Computed values

Q: What does r2SCAN+rVV10 on rescaled PBEsol geometries give for atomic silicon adsorbed on the (111) surface of cubic Cu (Fm-3m, no. 225) (unreconstructed, with the A step (close-packed, with a square microfacet), on the vicinal (557) surface with terraces 12.4 Å wide, one Si per 7.6 Å of step) (remark: this method missed its lab check)?
A: The terrace-to-step segregation energy (lowest-energy site on each, positive for enrichment at steps) is 1.05 eV, the change in step energy per unit length on moving Si from the terrace to the step is -138 meV/Å, the dilute-limit Boltzmann estimate of log10(best step site occupancy/best terrace site occupancy) at 25 °C is 17.7, the dilute-limit Boltzmann estimate of log10(best step site occupancy/best terrace site occupancy) at 200 °C is 11.1 and the dilute-limit Boltzmann estimate of log10(best step site occupancy/best terrace site occupancy) at 400 °C is 7.8.

Task: estimate the r2SCAN+rVV10 on rescaled PBEsol geometries result for the solute Mo on the (111) surface of Ir (Fm-3m) (unreconstructed, with the B step (close-packed, with a triangular microfacet), on the vicinal (332) surface with terraces 12.5 Å wide, one Mo per 8.1 Å of step) (remark: this method missed its lab check).
Answer: terrace-to-step segregation energy (lowest-energy site on each, positive for enrichment at steps) 0.35 eV, change in step energy per unit length on moving Mo from the terrace to the step -42 meV/Å, dilute-limit Boltzmann estimate of log10(best step site occupancy/best terrace site occupancy) at 25 °C 5.8, dilute-limit Boltzmann estimate of log10(best step site occupancy/best terrace site occupancy) at 200 °C 3.7 and dilute-limit Boltzmann estimate of log10(best step site occupancy/best terrace site occupancy) at 400 °C 2.6

Task: estimate the DFT-PBEsol result for the solute element Co at the (111)-oriented free surface of cubic Pt (Fm-3m, no. 225) (unreconstructed, with the B step (close-packed, with a triangular microfacet), on the vicinal (332) surface with terraces 12.8 Å wide, one Co per 8.3 Å of step) (remark: the same calculation in r2SCAN+rVV10 missed its lab check; the binding is too near zero to tell its sign).
Answer: terrace-to-step segregation energy (lowest-energy site on each, positive for enrichment at steps) 0.05 eV, change in step energy per unit length on moving Co from the terrace to the step -6 meV/Å, dilute-limit Boltzmann estimate of log10(best step site occupancy/best terrace site occupancy) at 25 °C 0.9, dilute-limit Boltzmann estimate of log10(best step site occupancy/best terrace site occupancy) at 200 °C 0.6 and dilute-limit Boltzmann estimate of log10(best step site occupancy/best terrace site occupancy) at 400 °C 0.4